hexagonal La2O3 [P-3m1], interstitial Pt, in the lowest form on its migration path
functional: DFT-HSE06
remark: a rival form or path lies close; not checked against measurements
relaxation volume (charge 0): 28.1 Å³

GaAs, Ag_Ga, minimum-energy configuration at every charge state
functional: DFT-r2SCAN
relaxation volume (charge -2, Fermi level at the valence band top): 7.1 Å³
relaxation volume (charge -2, Fermi level at the conduction band bottom): -28.4 Å³
slope of the formation energy with tensile biaxial strain in the (001) plane (charge -2, Fermi level at the valence band top): -37 meV/%
slope of the formation energy with tensile strain under uniaxial stress along [110] (charge -2, Fermi level at the valence band top): -18 meV/%

ZnSe, Pb_Zn, minimum-energy configuration at every charge state
functional: DFT-r2SCAN
remark: not checked against measurements
relaxation volume (charge +1, Fermi level at the valence band top): 25.2 Å³
relaxation volume (charge +1, Fermi level at the conduction band bottom): 35.8 Å³
slope of the formation energy with tensile biaxial strain in the (001) plane (charge +1, Fermi level at the valence band top): -85 meV/%
slope of the formation energy with tensile strain under uniaxial stress along [110] (charge +1, Fermi level at the valence band top): -43 meV/%

CdTe, As_Te-Cl_Te complex, minimum-energy configuration at every charge state
functional: DD-r2SCAN
remark: not checked against measurements
relaxation volume (charge 0): -15.2 Å³
slope of the formation energy with tensile biaxial strain in the (001) plane (charge 0, minimum over orientations): 26 meV/%
slope of the formation energy with tensile biaxial strain in the (001) plane (charge 0, maximum over orientations): 27 meV/%
slope of the formation energy with tensile strain under uniaxial stress along [110] (charge 0, minimum over orientations): 4 meV/%
slope of the formation energy with tensile strain under uniaxial stress along [110] (charge 0, maximum over orientations): 21 meV/%